When In3Sn in Fm-3m, cubic is calculated with r²SCAN, the computed electronic band gap Eg with SOC included is 0.00 eV. In experiments on In3Sn (I4/mmm), the band gap is 0 eV (a metal, no gap).
When MoRh4Pt7 in P-1, triclinic is calculated with r²SCAN, the computed electronic band gap Eg with SOC included is 0.00 eV.
When HfZrPd4Ga2 in P-6m2, hexagonal is calculated with r²SCAN, the computed electronic band gap Eg with SOC included is 0.00 eV.
When Am5V2O12 in C2/m, monoclinic is calculated with r²SCAN+U, the computed electronic band gap Eg with SOC included is 0.00 eV.
We ran r²SCAN on Hf2ZrCo2 in P4/mbm, tetragonal and found that its computed electronic band gap Eg with SOC included is 0.00 eV.
When V3WAl2C2 in P3m1, trigonal is calculated with r²SCAN, the computed electronic band gap Eg with SOC included is 0.00 eV.
We ran r²SCAN on VAuGa in C2/m, monoclinic and found that its computed electronic band gap Eg with SOC included is 0.00 eV.
We ran r²SCAN+rVV10 on BaSn2Bi in Cmcm, orthorhombic and found that its computed electronic band gap Eg with SOC included is 0.00 eV.
When PtAu3 in P-6m2 is calculated with r²SCAN, the computed electronic band gap Eg with SOC included is 0.00 eV.
When YbSi2 in I4_1/amd, tetragonal is calculated with r²SCAN, the computed electronic band gap Eg with SOC included is 0.00 eV.
When In2Se in P6_3/mmc, hexagonal is calculated with HSE06, the computed electronic band gap Eg with SOC included is 0.00 eV.
When LaIn2Bi2 in Cmcm, orthorhombic is calculated with r²SCAN+rVV10, the computed electronic band gap Eg with SOC included is 0.00 eV.